First-principles data

When interstitial B in monoclinic HfO2 (P21/c) (charge +2, spin 1/2, about C1 symmetry, nucleus: Hf with 7 O at 2.05 to 2.27 Å, 2.91 Å from the atom with the most spin) is calculated with DD-PBE0 on HSE06 geometries (remark: this charge is never the stable one), the Voronoi atomic spin population ρ is 0.097 electrons. When a C–vacancy defect pair (C_Si–V_Si) in 4H-carborundum (P63mc) (4H polytype, charge -1, spin 3/2, on the hexagonal site of Si and the quasi-cubic site of Si, about Cs symmetry, nucleus: C with 1 C at 1.69 Å and 3 Si at 1.93 to 1.94 Å, 2.73 Å from the atom with the most spin) is calculated with r2SCAN on HSE06 geometries, the Voronoi atomic spin population ρ is 0.070 electrons.